{"formula": "CuZn2GaS4", "sg": "I-42m", "xc": "HISS", "band gap calculated with HISS [eV]": 3.21, "offset of the lowest direct gap above the band gap calculated with HISS [eV]": 0.00}